r²SCAN on HSE06 geometries run on bixbyite O3Y2, Ni atom occupying an Y lattice site, defect charge -2, S = 1/2, Y position (6 × O, d_avg = 2.28 Å), ~C1 point symmetry finished: spin population summed over all Ni atoms = 1.01 electrons, spin population summed over all O atoms = 0.03 electrons, spin population summed over all Y atoms = -0.04 electrons